* α-cristobalite SiO2(101) with 4.9 single silanols per nm², band of the antisymmetric Si-C stretch of CH3 bonded to Si (mixed with the rock of CH3 bonded to Si; skeletal bend at Si bonded to two C and two O; one mode per cell) at the reacting site after the step O-H* + SiMe3(OEt) → O-SiMe2(OEt)* + CH4, 1.6 nm² cell: r²SCAN+rVV10 (remark: such values missed their lab check in r2SCAN+rVV10; the product may have lower forms) vibrational frequency in the harmonic approximation 809 cm-1